revPBE run on 6H-zinc sulfide (space group P63mc), Cu dopant on a Zn site (site 2 of 3), 1 in every 18 substituted (remark: doubtful) finished: net spin magnetization integrated over the cell = 0.000 μB, maximum local spin moment = 0.000 μB
r²SCAN+rVV10 run on cubic magnesium stannide, (111) surface, 7.9 Å thick layer (remark: doubtful: it includes the strain energy of another functional's geometry) finished: specific surface energy = 0.60 J m⁻²
DFT-r2SCAN run on YScAl4N6 (space group Cm) finished: CBM effective mass = 0.78 m_0
RPBE run on MgSnN2 (magnesium tin nitride) (space group R3m), neutral N vacancy (next to 3 Mg and 1 Sn), 28-atom cell, chemical potentials of the pure elements (remark: doubtful: it includes the strain energy of another functional's geometry) finished: defect formation energy = 0.42 eV
DFT-PBEsol run on FeRh (iron rhodium), slab cut parallel to the (110) plane, with a thickness of about 10 Å finished: lattice parameter a = 2.963 Å, lattice constant b = 4.191 Å, average distance from each atom to its closest neighbor = 2.532 Å, thickness excluding van der Waals radii = 8.486 Å
rVV10 run on NiFeI4 (space group P21/m), free-standing 2D crystal, 1L finished: work function = 5.29 eV
r²SCAN+rVV10 run on NiAgCu2 (space group I-4m2), (100) surface, 7.4 Å film finished: work function = 4.64 eV
PET-OMat-S (machine-learned potential) run on Al5Cu3Ir (space group Imm2) finished: G_Hill = 45.72 GPa, Young's modulus E in the Hill approximation = 120.5 GPa
PW91 run on NiPtSi2 (space group Pmn21), (010) surface, 16.2 Å thick layer finished: DOS within ~0.2 eV of E_F = 0.412 states/eV per atom
DFT-r2SCAN run on ordered In0.5Ga0.5Te (space group R-3m), (11-20) surface, 8.5 Å thick layer finished: DOS within ~0.2 eV of E_F = 0.351 states/eV per atom
PET-MAD-S 1.6 (machine-learned potential) run on YB2C2 (space group P4/mbm) finished: heat of formation = -0.59 eV per atom
DFT-HSE06 run on layered hexagonal aluminum nitride, neutral N vacancy, cell size N_atoms = 48 finished: theoretical max. energy gap near E_F = 2.919 eV, theoretical HOMO-LUMO gap = 0.000 eV, net spin magnetization integrated over the cell = 1 μB, maximum local spin moment = 0.029 μB [lab value: undoped AlN (phase not stated): band gap 6.2 eV (extrapolated to 0 K, Varshni fit)]
PET-MAD-S 1.6 (machine-learned potential) run on GeCSi6 (space group R3), Sb dopant on a Ge site, 1 in every 4 substituted finished: ΔE_sub = 1.04 eV
DFT-PBE run on Y2TaNbO8 (space group P-1) finished: heat of formation = -3.19 eV per atom
rigid-ion Morse (force field) run on pseudobrookite-type aluminum titanate (remark: doubtful: it relaxed to a cell whose proportions differ from the given one's by over 8%) finished: incompressibility = 185 GPa
DFT-PBE run on AlInCdO4 (space group Imma) finished: heat of formation = -1.91 eV per atom